Calculated properties

CaCl2·H2O (Pnma) by r2SCAN+SOC -> spin-orbit-induced spin splitting in the valence band 0.00 meV, spin-splitting coefficient αVB 0.00 eV Å, spin-orbit-induced spin splitting in the conduction band 0.00 meV, spin-splitting coefficient αCB 0.00 eV Å